* P (phosphorus), 2D sheet, in-plane εxx = εyy = -1.6%: revPBE lowest zone-centre optic mode frequency (negative when imaginary) 137.8 cm-1
* SrC2 (strontium carbide) (C2/c), same cell size and shape as CaC2: PBEsol lowest zone-centre optic mode frequency (negative when imaginary) 77.64 cm-1
* GeBiSbTe4, 2D sheet, in-plane εxx = εyy = +2%: PBE lowest zone-centre optic mode frequency (negative when imaginary) 25.52 cm-1
* beta-H2CdO2: MACE-MPA-0+D3(BJ) (machine-learned potential) lowest zone-centre optic mode frequency (negative when imaginary) 225.4 cm-1